monoclinic CaMgNbN$_3$ in C2; optB88-vdW (remark: doubtful: the cell and its end members may not have kept one structure); ΔE$_{mix}$ vs. C2/c Ca$_2$NbN$_3$ and C2/c Mg$_2$NbN$_3$ 58.79 meV/atom